Calculated properties

Q: What does LAK ΔSCF on r²SCAN geometries give for the nearest metal to an H on metal at an O vacancy holding one H (charge -1; with two electrons trapped on metals) in amorphous In-Zn-O with In:Zn = 1:2 (remark: not checked against measurements; a learned potential made the glass; most sites may ionize in a larger cell; some sites include a lasting rearrangement of the glass; most sites are probably less stable than at charge +1)?
A: The 1σ scatter in ΔE_B(Zn 2p) over 23 sites where the atom is Zn is 0.19 eV.

Task: estimate the r²SCAN ΔSCF result for the metal atom (of those within 4 Å) whose 1s level changes most at interstitial H (charge +1) in amorphous Ga-Zn-O with Ga:Zn = 1:2 (remark: not checked against measurements; a learned potential made the glass; some sites include a lasting rearrangement of the glass).
Answer: 1σ scatter in ΔE_B(Zn 2p) over 17 sites where the atom is Zn 0.39 eV